Simulation summary

When In<sub>2</sub>AlGaP<sub>3</sub>As (space group Pmm2) is calculated with PBE, the maximum first-shell bond length around indium is 2.633 Å. We ran PBEsol on La<sub>2</sub>Al<sub>3</sub>In (space group Pmm2) (-1% biaxial strain in the (001) plane) and found that its maximum first-shell bond length around indium is 2.780 Å and its lattice strain Δd/d<sub>0</sub> of the (001) planes is 0.549 %. When AuAg<sub>9</sub>In<sub>2</sub> (space group Cmmm) is calculated with r2SCAN, the maximum first-shell bond length around indium is 3.008 Å. We ran r2SCAN on AgCuIn<sub>2</sub> (space group Pmm2) (at 16 GPa) and found that its maximum first-shell bond length around indium is 3.079 Å and its volumetric strain is -14.36 %. When InGa<sub>2</sub>As<sub>3</sub> (space group Imm2) is calculated with PBE, the maximum first-shell bond length around indium is 2.673 Å. When InGa (space group Aem2) is calculated with r2SCAN, the maximum first-shell bond length around indium is 3.155 Å. We ran PBE on Au4In7Bi (space group Amm2) and found that its maximum first-shell bond length around indium is 3.411 Å. We ran r2SCAN on InGaAl4As6 (space group C222) and found that its maximum first-shell bond length around indium is 2.609 Å.